r²SCAN+rVV10 run on bare A face of GaAs(111) reconstructed with 2×2 periodicity, neutral Al atom on Ga's site, A = 1.66 nm² per surface cell finished: average aluminum–host bond length in the first atomic layer of the surface = 2.42 Å, average aluminum–host bond length (aluminum in the third atomic layer) = 2.47 Å, mean length of the Al atom's bonds to the host (in the fifth atomic layer) = 2.45 Å
r²SCAN+rVV10 run on H-passivated Si(111), neutral Al atom on Si's site, A = 1.15 nm² per surface cell finished: average aluminum–host bond length in the first atomic layer of the surface = 2.46 Å, avg. Al-host bond length (Al in atomic layer 2) = 2.44 Å, average aluminum–host bond length (aluminum in the third atomic layer) = 2.44 Å, mean length of the Al atom's bonds to the host (in the fourth atomic layer) = 2.42 Å, mean length of the Al atom's bonds to the host (in the eighth atomic layer) = 2.42 Å, mean length of the Al atom's bonds to the host (in the top atomic layer, without that site's H) = 2.37 Å